DFT (PBEsol) predicts that RuPb$_{2}$ (P4$_{2}$/mnm, tetragonal) (remark: doubtful) has a DOS within ~0.2 eV of E$_{F}$ of 0.366 states/eV per atom.
AM05 predicts that Sn4PbGe3 (P3m1) has a DOS within ~0.2 eV of E$_{F}$ of 0.152 states/eV per atom.
DFT (PBE) predicts that Sn$_{2}$Si$_{3}$CGe$_{4}$ (R3m, rhombohedral) (remark: doubtful) has a DOS within ~0.2 eV of E$_{F}$ of 0.153 states/eV per atom.
DFT (PBE) predicts that RuCu (P$\bar{6}$m2, hexagonal) has a DOS within ~0.2 eV of E$_{F}$ of 1.314 states/eV per atom and a Fermi velocity averaged over the Fermi surface of 3.478 10⁵ m/s.
DFT (PBE) gives CdTe (P6$_{3}$/mmc, hexagonal) (using the MnTe cell parameters) (remark: doubtful) a DOS within ~0.2 eV of E$_{F}$ of 0.194 states/eV per atom.
DFT (PBEsol) predicts that Ni$_{3}$CuAl$_{4}$ (R$\bar{3}$m, rhombohedral) (+2% (0001) biaxial strain, out-of-plane dimension fixed) has a DOS within ~0.2 eV of E$_{F}$ of 0.344 states/eV per atom, an E$_{strained}$ − E$_{unstrained}$ of 11.49 meV/atom and an average in-plane stress (tensile positive) of 7.354 GPa.
DFT (PBEsol) gives V2RuCoSi2 (R-3m) (-1.5% biaxial strain in the (0001) plane, other dimensions held) a DOS within ~0.2 eV of E$_{F}$ of 0.921 states/eV per atom, an E$_{strained}$ − E$_{unstrained}$ of 8.116 meV/atom and an average in-plane stress (tensile positive) of -6.242 GPa.
DFT (PBE) gives B2 RuAl (Pm-3m) (+2.4% uniaxial strain along [001]) a DOS within ~0.2 eV of E$_{F}$ of 0.809 states/eV per atom, a Fermi velocity averaged over the Fermi surface of 5.418 10⁵ m/s, an E$_{strained}$ − E$_{unstrained}$ of 5.232 meV/atom and a uniaxial stress (tension positive) of 5.100 GPa.